amorphous SiO2 (OH/Si = 1/6, modeled as Si36O75H6), one Ne atom, solute at rest in its lowest-energy site in one amorphous cell, centred 3.15 Å from the nearest atom of the solute-free host, minimum solute–host separation r(Ne–O) = 3.15 Å
functional: r2SCAN+rVV10
remark: the glass is a bond-switching model
harmonic vibrational frequency of the guest's highest mode with the glass atoms frozen: 60 1/cm
ω_harm of the guest (2nd highest mode, fixed host): 60 1/cm
harmonic vibrational frequency of the guest's 3rd highest mode with the glass atoms frozen: 30 1/cm

a-SiO2 functionalized with OH at 4.1 groups/nm², N atom (in a molecule with no bond to the surface; bonded to 3 C; accepting an H bond from O) of intact adsorbed NEt3, adsorbed at an areal density of 0.69/nm²
functional: r2SCAN ΔSCF on r2SCAN+rVV10 geometries
remark: not checked against measurements; one small patch, and a learned potential made the glass; the surface is metastable, as it has a lower form; at best metastable, as a reacted form is lower
core-level N 1s binding-energy shift (relative to N bonded to 3 C in gaseous NEt3): 0.65 eV
initial-state part of the N 1s shift (relative to N bonded to 3 C in gaseous NEt3): 1.37 eV
final-state (screening) part of the N 1s shift (relative to N bonded to 3 C in gaseous NEt3): -0.72 eV

amorphous Si3N4 with 4.3 NH2 and 4.3 NH per nm², Mo(CO)6 adsorbed on a full inhibitor layer of hexafluoroacetylacetone (enol) (bound by Hhfac + NH2* → C5HO2F6* + NH3; 1.7 per nm²), less one molecule per cell,, 1.16 nm² cell
functional: r2SCAN+rVV10
remark: one patch of a glass that a learned potential made; the slab has a lower form
minimum O(molecule)–H(surface) distance: 2.39 Å
height of the precursor Mo atom above the topmost heavy atom of the undisturbed layer: -0.1 Å
net QTAIM (Bader) charge of the adsorbed species: -0.02 e

InGaZnO4 with an amorphous structure, Zn atom (bonded to 3 O; to 4 O without the defect; 1.96 Å from the defect) at an O vacancy (charge 0; the missing O was bonded to 2 In, 1 Ga and 1 Zn; nearest metals In at 1.9 Å, Zn at 2.0 Å, Ga at 2.0 Å, In at 2.1 Å and Zn at 3.3 Å)
functional: LAK on r2SCAN geometries
remark: such values missed their lab check; a learned potential made the glass
⁶⁷Zn quadrupolar coupling constant C_Q: 29.2 MHz

bond scission in a free PH(NH2) molecule to form PH and NH2
functional: PBE0-D3(BJ)//ωB97X-D3(BJ)
remark: not checked against measurements; a structure keeps a stray imaginary mode
0 K bond dissociation energy: 3.29 eV

monoclinic Al7GaN8 (Cm, no. 8), Na_Ga, atomically ordered alloy
functional: r2SCAN with HSE06 band edges + a polaron self-interaction correction
remark: such peaks were too low in GaN
Eem (radiative e⁻ capture, initial charge -1): 2.34 eV

Si(100)-(2×1), OH + H on every dimer, non-alternating (all OH on the same side of the dimer row), reaction O-H* + O-AlCl2* → (O)2AlCl* + HCl (later ligand exchange; following O-H* + AlCl3 → O-AlCl2* + HCl; the grafted Al is bonded to one O and one OH of the surface), surface cell area 1.18 nm²
functional: transition-state theory on HSE06-D3(BJ)//r2SCAN+rVV10
remark: r2SCAN+rVV10 missed its lab check on barriers; the products lie above the transition state
base-10 logarithm of the barrier-crossing rate constant in s⁻¹ at 100 °C: -0.6
base-10 logarithm of the barrier-crossing rate constant in s⁻¹ at 200 °C: 2.2
base-10 logarithm of the barrier-crossing rate constant in s⁻¹ at 300 °C: 4.1
base-10 logarithm of the barrier-crossing rate constant in s⁻¹ at 400 °C: 5.4

clean m-HfO2(001), etch step *HfBr + HBr(g) → *HfBr-Br + H (on 1 O) (HBr splitting its H-Br bond; once the site has reacted with 1 HBr), surface unit cell of 1.06 nm²
functional: RPBE//r2SCAN+rVV10
remark: not checked against measurements; the surface is metastable, as it has a lower form
binding energy of the reactant on the surface before reaction (negative if bound): 0.07 eV
reaction energy relative to the separated reactants: -0.01 eV

an isolated pair of neutral Ru and Sb atoms, lowest electronic state found, relative to the separate atoms
functional: scalar-relativistic MP2
remark: not checked against measurements; far from CCSD(T), as second order isn't enough
pair potential V(r) at r = 2.2 Å: -3.279 eV

Mo((CH3)3CN)2(N(CH3)2)2 adsorbed on Si-terminated tetragonal MoSi2(112)
functional: rev-vdW-DF2
minimum adsorbate–surface Mo–Si distance: 2.80 Å
minimum Mo-Mo bond length between adsorbate and surface: 3.02 Å
minimum adsorbate–surface N–Si distance: 1.75 Å
maximum C-C bond length within the adsorbate: 1.54 Å
maximum Mo-N bond length within the adsorbate: 2.48 Å
maximum C-N bond length within the adsorbate: 1.50 Å

P21/c monoclinic phase of Hf0.5Zr0.5O2 with Ge dopants occupying 25% of cation sites, stress-free, Hf12Zr12Ge8O64 SQS supercell, one configuration
functional: r2SCAN
remark: not checked against measurements; the monoclinic phase is strongly distorted
average ion-clamped dielectric constant ε∞: 4.60

initially bare wurtzite ZnO(10-10), after adsorbing 1.5 H per nm², reaction 1/2 H2(g) → H(surface), 1.34 nm² cell
functional: rev-vdW-DF2//r2SCAN+rVV10
remark: not checked against measurements
mean reaction energy between zero coverage and this coverage: -0.25 eV

CH3C(CH2)C(CH3)CH3 adsorbed on Ru/Si-terminated CsCl-type RuSi(110)
functional: RPBE//rev-vdW-DF2
remark: the same calculation in rev-vdW-DF2 missed its lab check
formation energy (reference species: CH4(g), H2(g)): 6.41 eV

surface decomposition of SiH2Br* to SiHBr* + H* on the Si termination of tetragonal-phase WSi2(112)
functional: rev-vdW-DF2
remark: this method missed its lab check; the surface itself rearranges
barrier height from the adsorbed reactant to the transition state: 0.49 eV

the gas-phase reaction Cu(acac)2 → Cu(acac) + acac, acac: acetylacetonate
functional: a collision-limit estimate on r2SCAN-D4//PBE0-D3(BJ) with Lindemann falloff
remark: not checked against measurements
log10(k_max / s⁻¹) at 300 °C in 100 Pa N2, with k_max an upper bound on the rate constant: -9.6

aluminum nitride, C_i, spin magnetic moments of 1 and 0 μB in charge states -1 and -2, respectively, metastable in charge state -2
functional: r2SCAN
remark: such barriers missed their lab check, and real ones can be far lower
classical electron capture barrier at charge -1 from the configuration coordinate diagram: 0.02 eV
electron capture barrier from Marcus theory (initial charge state -1): 0.01 eV
Marcus hole-capture barrier, q = -2: 2.40 eV